First-principles data

compound & symmetry & theory & compression modulus [GPa] \\
\hline
Tl2BiInSe4 & R-3m & r²SCAN & 43 \\
Li2PdH4 & Cmce & r²SCAN & 49 \\